Calculated properties

BLYP run on ZrTi3N4 (Pm-3m), Pb substituting for Zr, 1 in 4 (remark: doubtful: it includes the strain energy of another functional's geometry) finished: substitutional energy = 9.22 eV
GGA-PBEsol run on LiZn3 (P63/mmc), (0001) surface, 6.6 Å film finished: WF = 4.24 eV
PET-OMAD-S (machine-learned potential) run on beta-Zr₂N₂S(112̄0) surface, t_film = 7.1 Å finished: surface formation energy = 1.60 J m-2
SevenNet-0 (machine-learned potential) run on InAlS₃ (R3̄, no. 148) finished: atomic volume = 20.1 Å³/atom
r2SCAN meta-GGA run on Ti₅NbN₆(100) surface (C2/m, no. 12), t_film = 4.5 Å finished: WF = 3.14 eV
GGA-PBE run on TiSiC₂ (P3m1, no. 156), neutral O in an interstitial position (Oᵢ), 36-atom simulation cell, with respect to the elemental phases finished: formation energy E_f = -1.27 eV
revPBE run on TaCuS₂ (P6₃mc, no. 186), vanadium-for-Ta substitution, on 1 of 8 sublattice sites (remark: doubtful: it includes the strain energy of another functional's geometry) finished: substitutional energy = 0.31 eV
DFT-LDA run on Pd₄SnPbGe₂ (Cc, no. 9) finished: average distance between Sn and its 8 nearest neighbours = 2.831 Å, average distance between Pb and its 8 nearest neighbours = 2.898 Å
GGA-PBEsol run on AgCd(112̄0) surface (P6̄m2, no. 187), t_film = 9.0 Å (remark: doubtful) finished: near-Fermi-level density of states (DOS, window half-width ≈ 0.2 eV) = 0.336 states/eV per atom
WC run on RhAl3 (Pm-3m), (111) surface, 8.9 Å film finished: near-Fermi-level density of states (DOS, window half-width ≈ 0.2 eV) = 0.393 states/eV per atom
GGA-PBEsol run on TiMoN₂(101̄0) surface (P3̄m1, no. 164), t_film = 9.8 Å finished: WF = 4.28 eV
PET-OMAD-S (machine-learned potential) run on wurtzite AlN (P63mc), (10-10) surface, 16.2 Å film finished: surface formation energy = 2.25 J m-2
PBE+rVV10L run on Sc₄InN₅ (C2/m, no. 12), neutral O in an interstitial position (Oᵢ), 30-atom simulation cell, with respect to the elemental phases (remark: doubtful: it includes the strain energy of another functional's geometry) finished: formation energy E_f = 0.68 eV
r2SCANh+D4 run on In₁₆O₂₃N (P1, no. 1) finished: theoretical widest DOS gap near the Fermi level EF = 1.946 eV, theoretical HOMO-LUMO gap = 1.946 eV, maximum local spin moment = 0.693 μB
GGA-PBEsol run on CsK₃(110) surface (P4/mmm, no. 123), t_film = 11.3 Å finished: WF = 2.29 eV
GGA-PBE run on pyrite-type CoTe₂(110) surface, t_film = 6.7 Å finished: mean nearest-neighbour distance = 2.517 Å, z_max − z_min of the slab's atomic positions = 6.560 Å, closest atom–atom distance = 2.442 Å
GGA-PBEsol run on Mg₅Cd (P6̄2m, no. 189) finished: in-plane ρλ product = 12.40 10⁻¹⁶ Ω m², ρ × λ parallel to the c axis = 9.123 10⁻¹⁶ Ω m², enthalpy of mixing ΔH_mix with respect to pure P63/mmc cadmium and P63/mmc magnesium = -48.10 meV atom⁻¹
HSE06 hybrid DFT run on wurtzite HgSe(101̄0) surface, t_film = 15.1 Å finished: theoretical bandgap = 0.77 eV [lab value: bulk HgSe (F-43m): band gap = 0.0 eV (zero-gap material)]
r2SCAN meta-GGA run on Pd₂Si (Fm3̄m, no. 225) finished: unit cell dimension a = 5.690 Å
r2SCAN meta-GGA run on PdNiGeSi (P21/m), (010) surface, 5.1 Å film (remark: doubtful: it includes the strain energy of another functional's geometry) finished: surface formation energy = 1.43 J m-2
MACE-MPA-0+D3(BJ) (machine-learned potential) run on HfSn₂GeO₈ (Pm, no. 6), neutral Sn vacancy (V_Sn) (site 2 of 2), 24-atom simulation cell, with respect to the elemental phases finished: formation energy E_f = 10.66 eV
EAM (force field) run on bcc Fe(001) surface (Im3̄m, no. 229), t_film = 7.2 Å finished: surface formation energy = 2.46 J m-2 [lab value: Fe (Im-3m): mean surface energy = 2 J/m²]
GGA-PBE run on GaAlAsSb (Pmm2, no. 25), Te-for-Sb substitution (Te_Sb), 1-in-8 doping, with -3% equibiaxial strain parallel to (001), a {001} plane of the underlying tetragonal lattice finished: unit cell dimension a = 4.103 Å, b = 4.110 Å, length of lattice vector c = 6.194 Å, ⟨dNN⟩ (dopant site, 4-fold coordination) = 2.726 Å, ΔV_atom/V_atom = 0.813 %
r2SCAN meta-GGA run on Hf2CN (R-3m), S substituting for N, 1 in 7 finished: unit cell dimension a = 3.264 Å, length of lattice vector c = 16.09 Å, ⟨dNN⟩ (dopant site, 6-fold coordination) = 2.467 Å, ΔV_atom/V_atom = 3.310 %
SevenNet-l3i5 (machine-learned potential) run on SrSe₂ (I4/mcm, no. 140), neutral Se vacancy (V_Se), Se-rich limit, 24-atom supercell finished: formation energy E_f = 0.71 eV
PET-OMat-S (machine-learned potential) run on TaMo(100) surface (Cmmm, no. 65), t_film = 4.9 Å finished: surface formation energy = 2.93 J m-2
r2SCAN meta-GGA run on ferroelectric orthorhombic ZrO₂(100) surface, t_film = 5.3 Å (remark: doubtful: the cells may differ in a second way, such as a distortion that only some of them made, so their differences needn't come from the stated change) finished: E_vac − E_CBM = 3.43 eV [lab value: ZrO2 (phase not stated): electron affinity = 2.5 eV]
revPBE run on Al₃PAs₂(100) surface (I4̄m2, no. 119), t_film = 10.0 Å finished: theoretical lowest direct band-gap energy E_dir = 1.181 eV
GGA-PBEsol run on Mo₂RuIrO₈ (P2/m, no. 10) finished: near-Fermi-level density of states (DOS, window half-width ≈ 0.4 eV) = 0.539 states/eV per atom
PET-MAD-S 1.6+D3(BJ) (machine-learned potential) run on In4Se3S (Cm) finished: atomic volume = 28.5 Å³/atom
GGA-PBEsol run on rock-salt CdS (Fm-3m) finished: ΔHf = -0.56 eV per atom [lab value: CdS (hexagonal, P63mc): formation enthalpy = -149.4 kJ/mol, or -0.7742 eV/atom (298 K)]
r2SCAN meta-GGA run on FeCoPdNi (Pm) finished: near-Fermi-level density of states (DOS, window half-width ≈ 0.4 eV) = 0.664 states/eV per atom, spin polarization near EF = -60.13 %, maximum local spin moment = 3.020 μB